Calculated properties

HISS predicts that Os on Ti's site in tetragonal SrTiO3 (I4/mcm) (net spin 0 μB at charge +4 and 1 μB at charge +3) (remark: an unsure charge correction; depends on the cell's size; may include a distortion of the host itself; this method missed its lab check) has an ε(4+/3+) − Ev of 0.77 eV and an Ec − ε(4+/3+) of 3.29 eV.

r2SCAN predicts that Ru on Ga's site in zinc-blende GaP (F-43m) (in its lowest form at each charge) (remark: the spin is unsure; not checked against measurements) has an ε(0/1-) − Ev of 1.18 eV, a ∂(ε(0/-1) − E_VBM)/∂P of 3 meV/GPa and a rate of change with pressure of EC − ET for the (0/-1) level of -22 meV/GPa.

HSE06 gives W in an interstitial position (W_i) in luzonite Ga0.75Al0.25As (#215) (alloy with ordered site occupancies) (remark: a lower state may be missing; spin-orbit coupling matters here, and is left out; less sure for a partly filled d or f shell; this method missed its lab check) an ε(2+/1+) − Ev of 0.48 eV, an Ec − ε(2+/1+) of 1.19 eV, an ε(1+/0) − Ev of 0.95 eV and an Ec − ε(1+/0) of 0.72 eV.

HSE06 gives Al on B's site in h-BN (P63/mmc) (net spin 0 μB at charge 0 and 1 μB at charge -1) (remark: one charge is never the lowest (negative U)) an ε(0/1-) − Ev of 5.21 eV and an Ec − ε(0/1-) of 0.34 eV.

r2SCAN gives a Pb-on-Mg substitution (PbMg) in MgO (total magnetization (μB): 1 for q = +1, 0 for q = 0) (remark: this method missed its lab check) an ε(1+/0) − Ev of 2.36 eV and an Ec − ε(1+/0) of 3.33 eV.

r2SCAN gives the Li–S complex (LiGa–SN) in GaN (total magnetization (μB): 1 for q = 0, 0 for q = -1) (remark: this method missed its lab check) an ε(0/1-) − Ev of 0.35 eV and an Ec − ε(0/1-) of 2.01 eV.

r2SCAN gives a Ge-on-Y substitution (GeY) in cubic Y2O3 (#206) (Y site with O coordination number 6 and average bond distance 2.28 Å, supercell moment 1 μB for charge 0, 0 μB for charge -1) (remark: one charge is never the lowest (negative U); this method missed its lab check) an ε(0/1-) − Ev of 2.40 eV and an Ec − ε(0/1-) of 2.27 eV.

r2SCAN+rVV10 on r2SCAN geometries gives an extra silver atom in organosilicate glass (SiCOH) with one methyl group per three Si (mean of per-cell minimum-energy sites) (remark: not checked against measurements; the glass is a bond-switching model) an ε(1+/0) − Ev of 3.87 eV and an ε(0/1-) − Ev of 4.79 eV.

DD-RSH-CAM gives a Nb-on-Ga substitution (NbGa) in ordered Ga0.25Al0.75P (#215) (alloy with ordered site occupancies) (remark: less sure for a partly filled d or f shell) an ε(2+/1+) − Ev of 0.35 eV, an Ec − ε(2+/1+) of 2.11 eV, an ε(1+/0) − Ev of 0.95 eV and an Ec − ε(1+/0) of 1.51 eV.

DD-r2SCAN gives F on C's site next to a vacancy of C in 4H-SiC (P63mc) (on the quasi-cubic site of C and the quasi-cubic site of C, net spin 0 μB at charge +1 and 1 μB at charge 0, in a metastable form at charge +1) an ε(1+/0) − Ev of 2.10 eV and an Ec − ε(1+/0) of 1.40 eV.

HSE06 gives an adatom of F on free-standing monolayer WSe2 (2H) under 4% biaxial tension (remark: the same atoms are lower as another defect; such values missed their lab check) an ε(1+/0) − Ev of 0.46 eV, an Ec − ε(1+/0) of 1.03 eV and a (+1/0) transition level referenced to vacuum of -5.13 eV.

HISS predicts that the Sc–vacancy complex (ScHf–VO) in ordered Hf0.5Zr0.5O2 (#7) (O site, 2 Hf + 1 Zr neighbours at a mean 2.11 Å, net moment 1 μB at charge 0 and 0 μB at charge -1, metastable form at charge -1) (remark: this method missed its lab check) has an ε(0/1-) − Ev of 5.16 eV and an Ec − ε(0/1-) of 1.34 eV.

HSE06 predicts that copper incorporated on the boron sublattice in c-BAs (in its lowest form at each charge) (remark: the spin is unsure; not checked against measurements) has an ε(0/1-) − Ev of 0.44 eV, a ∂(ε(0/-1) − E_VBM)/∂P of 0 meV/GPa and a rate of change with pressure of EC − ET for the (0/-1) level of -6 meV/GPa.

DD-RSH-CAM + a hydrogenic model with r2SCAN's band mass predicts that a Br-on-S substitution (BrS) in ordered GeSe0.75S0.25 (#2) (alloy with ordered site occupancies) (remark: this method missed its lab check) has an ε(1+/0) − Ev of 1.40 eV and an Ec − ε(1+/0) of 0.01 eV.

HSE06 predicts that an Os-on-Ti substitution (OsTi) in rutile (TiO2) (total magnetization (μB): 1 for q = -1, 0 for q = -2) (remark: the spin is unsure; depends on the cell's size) has an ε(1-/2-) − Ev of 3.04 eV and an Ec − ε(1-/2-) of 0.38 eV.

HSE06 predicts that As on Mo's site in free-standing monolayer 2H-MoS2 (remark: such values missed their lab check) has an ε(1-/2-) − Ev of 2.68 eV, an Ec − ε(1-/2-) of -0.46 eV and a (-1/-2) transition level referenced to vacuum of -3.69 eV.